Calculated properties

## Au5SiSb [P4/mmm, #123], neutral native silicon interstitial (Si_i), 28-atom simulation cell, with respect to the elemental phases
DFT-LDA results
remark: doubtful: it includes the strain energy of another functional's geometry
energy of formation: 1.48 eV

## BiCo2O6 (11-20) [P-31m, #162], 4.9 Å thick
r2SCAN meta-GGA results
electron work function: 6.43 eV

## GaHf2N [R3m, #160], neutral gallium vacancy defect (Vac_Ga), supercell size: 28 atoms
r2SCAN meta-GGA results
density of states within about 0.4 eV of the Fermi energy: 0.418 states/eV per atom

## PtZr2Mg (110) [P4mm, #99], 9.4 Å thick
HSE06 hybrid DFT results
electron work function: 3.83 eV

## LaOH [R-3m, #166]
PBEsol+D3 results
calculated widest gap in the density of states around EF: 2.844 eV
calculated HOMO-LUMO gap: 2.844 eV

## NiMgN (110) [P4/mmm, #123], 11.0 Å thick
HSE06 hybrid DFT results
total magnetic moment per atom: 0.34 Bohr magnetons per atom

## Ru2VNb (110) [P4/mmm, #123], 6.2 Å thick
r2SCAN+rVV10 results
surface energy γ: 3.12 J m⁻²

## NiTiMg [P4/nmm, #129], neutral antisite magnesium on the nickel sublattice (Mg_Ni), 24-atom simulation cell, with respect to the elemental phases
SCAN+rVV10 results
remark: doubtful: it includes the strain energy of another functional's geometry
energy of formation: 1.45 eV

## Pd9MnTi2 [P4/mmm, #123], neutral manganese vacancy defect (Vac_Mn), 48-atom simulation cell, with respect to the elemental phases
r2SCAN meta-GGA results
remark: doubtful: it includes the strain energy of another functional's geometry
energy of formation: 2.53 eV

## VAgF6 [C2/m, #12], neutral vanadium vacancy defect (Va_V), supercell size: 32 atoms
DFT (PBEsol) results
remark: doubtful: the moment doesn't fit the electron count, so bands are partly filled on this k-mesh
total spin magnetic moment of the cell: 2.575 μB
highest spin magnetic moment among all atomic sites: 0.399 μB

## Zn2MgTe3 (100) [I-4m2, #119], 10.9 Å thick
WC results
remark: doubtful: it includes the strain energy of another functional's geometry
surface energy γ: 0.33 J m⁻²

## W2C [P-31m], Br substituting for C (site 1 of 2), 1 in 9
SOGGA results
density of states within about 0.4 eV of the Fermi energy: 0.546 states/eV per atom